According to DFT (LDA), a free-standing 2D crystal of In2BiSbTe6 in Pm (2 layers) has a mean density of states in a window of roughly ±0.2 eV centred on EF of 0.080 states/eV per atom.
At the DFT-PBEsol level, the (0001) Mo2WV2 surface in R-3m (4.4 Å film) shows a mean density of states in a window of roughly ±0.2 eV centred on EF of 1.138 states/eV per atom.
According to optB88-vdW, the (110) surface of PtCuAl in F-43m (8.2 Å film) has a mean density of states in a window of roughly ±0.2 eV centred on EF of 0.389 states/eV per atom.
At the TM level, the (110) AlRh2Nb surface in P4/mmm (6.1 Å film) shows a mean density of states in a window of roughly ±0.2 eV centred on EF of 0.658 states/eV per atom.
At the HISS level, a (001) thin film of Sn6Fe4Y (about 9 Å thick (on the ordered crystal's own axes), with Si for the outermost Sn) shows a mean density of states in a window of roughly ±0.2 eV centred on EF of 0.312 states/eV per atom, a spin polarization near the Fermi level of -1.10 % and a highest spin moment of any atom of 2.762 Bohr magnetons.
According to mBEEF, the (110) surface of MgZr2Pt in P4mm (7.0 Å film) has a mean density of states in a window of roughly ±0.2 eV centred on EF of 0.891 states/eV per atom.
According to HISS, the (100) RhZrMg2 surface in I4/mmm (8.6 Å film) has a mean density of states in a window of roughly ±0.2 eV centred on EF of 0.605 states/eV per atom.
At the DFT-PBEsol level, the (11-20) TaHf2C2N surface in P3m1 (6.4 Å film) shows a mean density of states in a window of roughly ±0.2 eV centred on EF of 0.430 states/eV per atom.